Simulation summary

1. rutile zinc(II) fluoride, under uniaxial strain of +3% in the [001] direction, other dimensions fixed: PBE elastic strain energy 4.940 meV per atom, uniaxial normal stress (compression negative) 4.988 GPa
2. gold: EAM (force field) bulk modulus 167 GPa [lab value: bulk modulus 165 GPa]
3. HfWO4 (space group Cmmm), -2% uniaxial strain parallel to [001]: PET-MAD-S 1.6 (machine-learned potential) volume per atom 11.9 Å^3/atom
4. V8CN (space group P4/mmm): r²SCAN (remark: doubtful: it includes the strain energy of another functional's geometry) ΔHf -0.36 eV atom⁻¹